Calculated properties

crystal  space group  case  method  remark  result
ScHfRhZn  P4mm  -  PBEsol  without LO-TO splitting  highest phonon wavenumber at q = 0 (without LO–TO splitting) 237 1/cm
Ta2Mo2Se5Te3  P1  V_Ta⁰ (next to 5 Se and 1 Te), 24 atoms/cell  r2SCAN+rVV10  -  density of electronic states g(E) within roughly 0.4 eV on either side of the Fermi level 0.301 states/eV per atom
In3Se2S2 (001) surface  C2/m  13.3 Å thick  PBEsol  -  density of electronic states g(E) within roughly 0.2 eV on either side of the Fermi level 0.207 states/eV per atom
CoPd2PtSe6  R-3  -  r2SCAN  -  mean atomic volume 19.5 Å³/atom
LaAl3O6 (001) surface  C2/c  10.9 Å thick  HISS  -  IP 7.49 eV
scheelite LuPO4 (001) surface  -  13.7 Å thick  LDA  -  electron affinity χ 2.65 eV
Sn4Sb3Te  Cmmm  I_Te, substitution level 1/4  r2SCAN+SOC  -  density of electronic states g(E) within roughly 0.4 eV on either side of the Fermi level 0.454 states/eV per atom
In4SbTe3 (100) surface  I4/mmm  15.3 Å thick  r2SCAN  doubtful  density of electronic states g(E) within roughly 0.2 eV on either side of the Fermi level 0.376 states/eV per atom
AgAsS  Pnma  (001) surface, 5.9 Å film  r2SCAN  -  ⟨d_NN⟩ 2.220 Å; extent of the slab's atomic coordinates along the surface normal 4.276 Å; shortest interatomic distance 2.120 Å
Sc2HfCu  -  (110) film, about 9 Å thick (on the ordered crystal's own axes), with Ag for the outermost Cu  r2SCAN  -  electron work function 3.49 eV
Hf5AlSn2  C2/c  neutral Sn vacancy, 32-atom cell, from the pure elements  MS-PBEl  doubtful: it includes the strain energy of another functional's geometry  formation enthalpy 3.64 eV
Ta3MnSe8  Imm2  P_Se (site 4 of 4), substitution level 1/16  rVV10  not the ground state  substitutional energy 0.48 eV
Hf4TiSSe9  -  neutral Ti-on-Hf antisite (site 2 of 4) in a sheet, 30-atom cell  HLE17  -  calculated largest gap near E_F 0.621 eV; calculated HOMO-LUMO energy gap ΔE_HL 0.621 eV
Cd2Hg2ZnTe5  I-4m2  -  SevenNet-l3i5 (machine-learned potential)  -  formation energy from the elements -0.35 eV per atom
SrPtGe  P213  (001) surface, 6.6 Å film  MS1  doubtful: it includes the strain energy of another functional's geometry  E_surf 1.05 J/m2
In5Ga3Te8  I4/mmm  -  r2SCAN  -  lattice parameter a 8.662 Å; lattice parameter c 12.15 Å
BaMg2Ag4Zn (11-20) surface  R-3m  11.5 Å thick  BEEF-vdW  doubtful: it includes the strain energy of another functional's geometry  E_surf 0.62 J/m2
TiZr8  P6/mmm  -  HSE06  -  density of electronic states g(E) within roughly 0.4 eV on either side of the Fermi level 0.721 states/eV per atom
MgYPd5AsP  P4mm  -  r2SCAN  -  bulk modulus 137 GPa
La3CuSnS7  P6_3  Se_S (site 3 of 3), substitution level 1/28  r2SCAN+D3(BJ)-ATM  -  calculated largest gap near E_F 2.088 eV; calculated HOMO-LUMO energy gap ΔE_HL 2.088 eV
La2Ir2Pt2P3 (100) surface  I-4m2  6.1 Å thick  PET-MAD-S 1.6 (machine-learned potential)  -  E_surf 1.45 J/m2
Pt3AgCu4  Pmm2  -  r2SCAN  -  density of electronic states g(E) within roughly 0.4 eV on either side of the Fermi level 0.483 states/eV per atom; isotropic shear modulus μ (Hill approximation) 49.44 GPa; E_VRH 136.3 GPa; Hill-averaged Poisson ratio 0.378; longitudinal sound speed in the polycrystalline material 4.200 km s⁻¹; v_t (polycrystal) 1.861 km s⁻¹
ScSb3Se4Te2  Pm  2D form, 2L  HSE06+D3  doubtful  IP 4.06 eV
C1b MnRhSb (110) surface  -  10.6 Å thick  WC  -  density of electronic states g(E) within roughly 0.2 eV on either side of the Fermi level 0.646 states/eV per atom; spin polarization around the Fermi energy 4.99 %; max. atomic spin moment m_s 3.830 μB
FrCrSe2 (11-20) surface  R3m  7.7 Å thick  r2SCAN  -  magnetization M 0.75 Bohr magnetons per atom
La2AgSi3  P-6m2  -  r2SCAN  -  mean atomic volume 22.8 Å³/atom
PtCu3 (100) surface  I4/mmm  7.4 Å thick  HSE06  doubtful: it includes the strain energy of another functional's geometry  E_surf 1.61 J/m2
HfTi2N3  P-1  V_Ti⁰ (site 2 of 2), pure-element reservoirs, 24-atom supercell  HSE06  doubtful: it includes the strain energy of another functional's geometry  formation enthalpy 2.99 eV
Cd4SSe2Te  Amm2  -  PET-OMat-S+D3(BJ) (machine-learned potential)  -  bulk modulus 48 GPa
Al7P6As  Imm2  V_Al⁰ (site 2 of 4), 28 atoms/cell  PBEsol  doubtful: the moment doesn't fit the electron count, so bands are partly filled on this k-mesh  net spin magnetization integrated over the cell 1.15 μB; max. atomic spin moment m_s 0.221 μB
TiW2NbO8  Cmm2  -  PET-OMat-S (machine-learned potential)  doubtful: it relaxed to a cell whose proportions differ from the given one's by over 8%  min. optical phonon freq. at Γ (imag. as negative) -123.3 1/cm
In6N5As  P31m  As_In⁰ (site 3 of 3), pure-element reservoirs, 36-atom supercell  PET-OMAD-S (machine-learned potential)  -  formation enthalpy 1.63 eV